Computed values

crystal  space group  system  method  remark  result
amorphous In-Ga oxide (In:Ga = 1:1)  -  O atom (bonded to 2 In and 1 Ga; to 2 In and 2 Ga without the defect; 2.52 Å from the defect) at an O vacancy holding one H (charge -1; as H on metal; the missing O was bonded to 2 In and 1 Ga; nearest metals Ga at 1.7 Å, In at 2.3 Å, In at 2.4 Å, Ga at 3.1 Å and In at 3.2 Å)  LAK on r2SCAN geometries  such values missed their lab check; a learned potential made the glass; metals trap two of the electrons, and in HSE06 such forms are almost never as stable as charge +1  oxygen-17 quadrupolar coupling C_Q 4.48 MHz
oxygen vacancy (V_O) in amorphous indium gallium zinc oxide with In:Ga:Zn = 1:3:2  -  168-atom sample no. 1  DD-PBE0 + transition-state theory with r2SCAN prefactors  a learned potential made the glass; not checked against measurements; corrected for the glass's own relaxation  common logarithm of the defect's diffusion coefficient in cm² s⁻¹, charge state +2, 100 °C -24.1; common logarithm of the defect's diffusion coefficient in cm² s⁻¹, charge state +2, 200 °C -19.3; common logarithm of the defect's diffusion coefficient in cm² s⁻¹, charge state +2, 300 °C -16.2; common logarithm of the defect's diffusion coefficient in cm² s⁻¹, charge state +2, 400 °C -14.0
the first transition state in the aqueous cleavage of the Si-Si bond of SiH2(SiH3)-SiH3 (a cluster model of silicon) by OH⁻  -  3 further explicit waters, etchant at 1 mol/L, associative path; at this point: Si-O forms  ωB97M-V/SMD//B3LYP-D4  -  Wiberg bond index (WBI) for the Si-Si bond to the departing group 0.99; charge of the central Si in Knizia's intrinsic atomic orbital scheme 0.30 e; IAO charge on the leaving Si 0.38 e; Si-O WBO (bond being formed) 0.19
the aqueous oxidation of the Si-Si bond of SiH2(OH)-SiH2PH2 (a cluster model of phosphorus-doped silicon) by H2O2  -  3 further explicit waters, etchant at 1 mol/L, an alternative to the lowest path found, multistep oxidation  DLPNO-CCSD(T)/CBS//B3LYP-D4 plus ωB97M-V/SMD solvation  this method missed its lab check  Gibbs energy of activation at 25 °C taken as the largest increase from the reactants or any preceding minimum 106.4 kJ/mol
MgO (magnesium oxide)  Fm-3m  defect pair of N on the O site and interstitial H, in its lowest form at each charge  DD-r2SCAN  the supercell may bias an open shell's anisotropy; not checked against measurements  biaxial strain coefficient of the defect formation energy ((001) plane, tensile positive), lowest value over all orientations, charge state +1, Fermi energy at the valence-band edge -111 meV/%; largest (most positive) strain derivative of the formation energy among defect orientations, (001) biaxial tension, charge state +1, Fermi level at the valence band maximum -97 meV/%; dE_f/dε for uniaxial stress ∥ [110] (ε > 0 in tension, q = +1, EF = E_VBM, min. over orientations) -71 meV/%; max. dE_f/dε over orientations (uniaxial stress ∥ [110], tensile ε > 0, q = +1, EF = E_VBM) -24 meV/%
aqueous-phase attack of the OH⁻ ion that cleaves the Si–N bond of SiF₃-NHSiH₃ (a cluster representing silicon nitride)  -  3 further explicit waters, etchant at 1 mol/L, associative path  DLPNO-CCSD(T)/CBS//B3LYP-D4 plus ωB97M-V/SMD solvation  this method missed its lab check; in ωB97M-V/SMD it lies below a neighboring minimum, so is no barrier from that side  ΔG(TS3, H transfer) vs. separated reactants at 25 °C -14.5 kJ/mol
3C-SiC  F-43m  As on Si's site, charge +1, no free-carrier scattering, 1e20 defects/cm³  HSE06 (partly with r2SCAN force constants) + T-matrix and Boltzmann transport  the same calculation in r2SCAN missed its lab check on dopants that give free carriers  average defect scattering rate of 2 THz phonons from mass contrast alone 0.21 ns⁻¹; average defect scattering rate of 3 THz phonons from mass contrast alone 1.4 ns⁻¹; average defect scattering rate of 4 THz phonons from mass contrast alone 6.4 ns⁻¹; average defect scattering rate of 6 THz phonons from mass contrast alone 120 ns⁻¹; average defect scattering rate of 8 THz phonons from mass contrast alone 120 ns⁻¹; average defect scattering rate of 12 THz phonons from mass contrast alone 51 ns⁻¹
Rh (rhodium)  Fm-3m  Cl interstitial migration  PBEsol + harmonic transition-state theory on rescaled r2SCAN geometries and vibrations  not checked against measurements; the small cell strains the interstitial, raising its energy; the small cell strains the saddle, raising its energy; most of the impurity would be trapped at vacancies, so a measured diffusivity would be lower  log10 diffusivity (m²/s, T = 100 °C) -26.5; log10 diffusivity (m²/s, T = 400 °C) -17.5; log10 diffusivity (m²/s, T = 800 °C) -13.3; diffusion activation energy Q (from the slope of the Arrhenius plot at 400 °C) 1.50 eV; log₁₀[D₀/(m² s⁻¹)] at 400 °C -6.2
gas-phase reaction Si(iBu)(NMe2)3 → SiH(NMe2)3 + Me2C=CH2  -  -  ωB97M(2)//PBE0-D3(BJ)  not checked against measurements  ΔH(298 K) of reaction 108.3 kJ/mol
clean anatase TiO₂(101)  -  Cl atom (bonded to 2 Ti of the surface) of the adsorbed product of the step MoO2Cl* → MoO2* + Cl* (earlier: MoO2Cl2 dissociates at its bond to Cl), coverage 0.86 per nm²  HSE06 ΔSCF on r2SCAN+rVV10 geometries  its lab check passed, but had no case like this; the product may have lower forms  EB(Cl 2p3/2) (adsorbate-free surface E_vac = 0, calibrated to one experimental line) 204.01 eV
YAG (Y3Al5O12)  Ia-3d  Hf on Y's site  r2SCAN with HSE06 band edges  a further charge may be stable; this method missed its lab check  highest stable charge state 1 e; q_min (lowest stable charge state) 0.00 e
clean (0001) surface of ruthenium  -  tetrakis(dimethylamido)hafnium adsorbed on a full inhibitor layer of methoxytrimethylsilane (bound by SiMe3(OMe) → SiC4H11O* + ½ H2; 2.5 per nm²), less one molecule per cell,, 1.57 nm² cell  transition-state theory on optB88-vdW//r2SCAN+rVV10  not checked against measurements; with estimated vibrations  Arrhenius E_des for intact molecular desorption at 250 °C 1.21 eV; log10 of the molecular desorption rate constant in s⁻¹ at 150 °C 9.1; log10 of the molecular desorption rate constant in s⁻¹ at 250 °C 11.9
gas-phase reaction Hf(CH3O)(MeCp)2(CH3) + SiH3NHSiH3 → Hf(N(SiH3)2)(CH3O)(MeCp)(CH3) + MeCpH  -  second reactant: a molecular model of an imide bridge; surface modeled: silicon nitride; MeCpH: 1-methylcyclopentadiene  ωB97X-D3(BJ)  -  entropy of activation at 298 K and 1 bar (singlet pathway, from separated reactants) -209.7 J/(mol K); zero-point energy of the singlet transition state relative to the separated reactants -7.7 kJ/mol
NH2 adsorbed on bare NiAl(110)  -  coverage 1.08 per nm², intact  r2SCAN+rVV10  this method missed its lab check  ΔE_ads (negative means binding) -2.96 eV
non-crystalline SiO₂ with 4.1 surface OH groups per square nanometer  -  reaction O-H* + HfCp2Me2 → O-Hf(C5H5)2Me* + CH4 (HfCp2Me2 = bis(cyclopentadienyl)dimethylhafnium) at a full inhibitor layer of acetic acid (bound by AcOH + OH* → C2H3O2* + H2O; 3.4 per nm²), less one molecule per cell,, 1.45 nm² cell, gas at 10 Pa  transition-state theory on r2SCAN+rVV10  not checked against measurements; one patch of a glass that a learned potential made; the slab has a lower form; with estimated vibrations  log10 of the net rate per site in s⁻¹ at 150 °C, ignoring competing reactions -1.4; log10 of the net rate per site in s⁻¹ at 250 °C, ignoring competing reactions -1.4; log10 of the net rate per site in s⁻¹ at 350 °C, ignoring competing reactions -1.5
MoSCl₂⁺ + Cl + 2e⁻ channel in electron ionization of gaseous MoSCl₃  -  -  CCSD(T)//ωB97X-D3(BJ)  not checked against measurements; some of this molecule's thresholds have a large triples correction  thermochemical reaction threshold ΔE(0 K) 12.04 eV
clean (110) surface of tungsten  -  butylamine adsorbed, 1.13 nm² cell  r2SCAN+rVV10  -  E_ads of the molecule (negative = bound) -1.80 eV
formation of Ni(acac)* and acac* from Ni(acac)2* on Ni(111)  -  acac: acetylacetonate  harmonic transition-state theory on optB88-vdW//rev-vdW-DF2  the same calculation in rev-vdW-DF2 missed its lab check on barriers; close to its periodic image, so may depend on the cell's size; no saddle, and the path may rise further  log10 of the forward rate coefficient in s⁻¹ at 200 °C 8.3; log10 of the forward rate coefficient in s⁻¹ at 300 °C 9.3; log10 of the forward rate coefficient in s⁻¹ at 400 °C 10.0; log10 kb (s⁻¹ per site, unit coverages) at 300 °C 10.0; log10 of the reaction probability per incident gas molecule at 300 °C 0.0
loss of one H from SiHOC(CH₃)(CHC(CH₃)(O))* to form SiOC(CH₃)(CHC(CH₃)(O))* and H* on mixed Co/Si-terminated CoSi(100)  -  -  harmonic transition-state theory on optB88-vdW//rev-vdW-DF2  the same calculation in rev-vdW-DF2 missed its lab check on barriers  log10 of the forward rate coefficient in s⁻¹ at 200 °C 9.4; log10 of the forward rate coefficient in s⁻¹ at 300 °C 10.2; log10 of the forward rate coefficient in s⁻¹ at 400 °C 10.7; log10 kb (s⁻¹ per site, unit coverages) at 300 °C 11.9
Ta(NH)Cl5 adsorbed on N-terminated ε-TaN(10-11)  -  -  rev-vdW-DF2  -  shortest Ta_ads–Ta_surf distance 3.31 Å; shortest Cl-Ta distance (adsorbate Cl, surface Ta) 2.44 Å; shortest N-Ta distance (adsorbate N, surface Ta) 2.10 Å; maximum Ta-Cl bond length within the adsorbate 2.63 Å; Ta–N bond distance in the adsorbate 2.06 Å; N–H bond distance in the adsorbate 1.03 Å
Co(CO)3(NO) adsorbed on amorphous HfO2 with 6.7 OH per nm²  -  coverage 0.84 per nm², intact  ωB97M-V//r2SCAN+rVV10  not checked against measurements; one small patch, and a learned potential made the glass  ΔE_ads (negative means binding) -0.70 eV
Rh₃Te₂  Cmcm  r2SCAN structure, axes a < c < b  HSE06 hybrid DFT  -  G/A (ballistic) across (111) 0.566 ×10¹⁵ S/m²
CH₂(ads) → CH(ads) + H(ads) on CoSi₂(111) (Si termination, Si precoverage 16.1 nm⁻²)  -  1.12 nm² cell  optB88-vdW//rev-vdW-DF2  not checked against measurements  surface reaction energy ΔE, each adsorbate in its own cell 0.62 eV
Pt(111)/w-Al₀.₆₇Sc₀.₃₃N(0001)/Pt(111) capacitor in short circuit  -  8 cation planes thick, ordered alloy with zigzag chains of the rarer cation, fcc Pt strained to fit the film, abrupt single-domain model, with 1/3 H added for each outermost cation at its top interface, polarized away from the top interface, planes counted from the interface that the polarization points away from  r2SCAN+rVV10  not checked against measurements  local cation–anion polar displacement normal to the interface at cation plane 7 0.51 Å; local cation–anion polar displacement normal to the interface at cation plane 8 0.56 Å